Simulation summary

formula  space group  theory  remark  formation energy from the elements [eV per atom]
KScSeTe  R3m  AM05  doubtful: it includes the strain energy of another functional's geometry  -1.5